Calculated properties

We ran DFT-PBEsol on Cu3ZnAl2 intermetallic (space group Imma) (remark: without LO-TO splitting) and found that its highest zone-center phonon frequency is 330 cm⁻¹. We ran SevenNet-l3i5 (machine-learned potential) on KTcO3 (space group P21/m) (remark: without LO-TO splitting) and found that its highest zone-center phonon frequency is 887 cm⁻¹. When TiSn3S3Se5 (space group Pm) is calculated with PET-OMat-S+D3(BJ) (machine-learned potential) (remark: without LO-TO splitting), the highest zone-center phonon frequency is 319 cm⁻¹. When Na2BaSiSe4 (space group I-42m) is calculated with DFT-PBEsol (remark: without LO-TO splitting), the highest zone-center phonon frequency is 402 cm⁻¹.